Task: estimate the DFT (PBE) result for ordered PtHg0.5Zn0.5 (space group P4/mmm, No. 123).
Answer: volumetric mass density 16.69 g cm⁻³, energy above the convex hull of competing phases 62 meV per atom, cohesive energy per atom 3.36 eV per atom and density of states at the Fermi energy 0.26 per eV per atom

Q: What does r2SCAN meta-GGA give for Al9BaNi2 (space group P6/mmm, No. 191)?
A: The volumetric mass density is 3.86 g cm⁻³, the energy above the convex hull of competing phases is -10 meV per atom, the cohesive energy per atom is 4.04 eV per atom and the density of states at the Fermi energy is 0.32 per eV per atom.
In the lab, it shows a density of 3.8 g/cm³ (single crystal, measured density).